Formula & Symmetry & Case & Theory & Remark & ρ×λ figure of merit (constant mean free path, from the isotropic average of the conductivity tensor) [×10⁻¹⁶ Ω m²] \\
\hline
Pt5Bi8I3 & C2/m & r2SCAN structure, axes b < c < a & DFT (PBEsol) & without dispersion, so weakly bound layers or chains may lie too far apart & 49.8 \\